DFT results

At the transition-state theory on r2SCAN+rVV10 level, the reaction O-H* + HfCl4 → O-HfCl3* + HCl at a full inhibitor layer of (dimethylamino)trimethylsilane (bound by SiMe3(NMe2) + H* → SiC3H9* + C2H7N; 3.1 per nm²), less one molecule per cell, on surface-hydroxylated (-111)-oriented monoclinic HfO2 carrying 2.3 terminally bound and 2.3 bridged OH per nm² (1.31 nm² cell, gas at 10 Pa) (remark: not checked against measurements; from a constrained structure, not a true saddle; the reference layer relaxed to a lower form; with estimated vibrations) shows an Arrhenius activation energy referenced to the adsorbed state at 250 °C of 1.40 eV, a log₁₀ of the Arrhenius prefactor for the surface reaction starting from the adsorbed state, in s⁻¹, at 250 °C of 13.7, a log10(k/s⁻¹) from the adsorbed state at 250 °C of 0.2 and a log10 of the reactive uptake coefficient at 250 °C of 0.0.
According to optB88-vdW//r2SCAN+rVV10, trimethylgallium adsorbed on a full inhibitor layer of butanethiol (bound by BuSH → C4H9S* + ½ H2; 5.6 per nm²), less one molecule per cell, on clean TiN(100) surface (1.78 nm² cell) (remark: not checked against measurements; the reference layer relaxed to a lower form) has a molecular adsorption energy (negative if bound) of -0.54 eV.
At the transition-state theory on HSE06-D3(BJ)//r2SCAN+rVV10 level, the reaction Co(CO)2* + H2 → CoH(CO)2* + H* (with that H on an atom that held the fragment) on product state of O-H* + CoCp(CO)2 → O-Co(CO)2* + CpH on a-SiO2 at 4.1 OH nm⁻² (1.45 nm² cell, gas at 10 Pa) (remark: not checked against measurements; a higher saddle may lie on the way; a lower path may exist; one patch of a glass that a learned potential made; other bonds change too; the precursor's own reaction is doubtful; the slab has a lower form; with estimated vibrations) shows a log10(k/s⁻¹) from the adsorbed state at 250 °C of 4.2.
At the transition-state theory on rev-vdW-DF2//r2SCAN+rVV10 level, the reaction HfCp2Me2 → C12H15Hf* + H* (by C-H scission; HfCp2Me2 = bis(cyclopentadienyl)dimethylhafnium) at a full inhibitor layer of (dimethylamino)trimethylsilane (bound by SiMe3(NMe2) → SiC5H14N* + ½ H2; 1.9 per nm²) on Ru(0001) (clean surface) (1.57 nm² cell, gas at 10 Pa) (remark: not checked against measurements; the inhibitors move aside, over an unknown barrier; with estimated vibrations) shows an Arrhenius activation energy referenced to the adsorbed state at 250 °C of 0.40 eV, a log10(k/s⁻¹) from the adsorbed state at 250 °C of 6.7, a common logarithm of the rate coefficient for the reverse process (per second) at 250 °C of 4.0 and a log10 of the reactive uptake coefficient at 250 °C of -7.1.